Compound  Symmetry  Functional  In-site bond length averaged over the 9 nearest neighbours [Å]
InNiY2  P2_1/m, monoclinic  r²SCAN  3.071
CuInSSe  C2/m, monoclinic  r²SCAN  3.058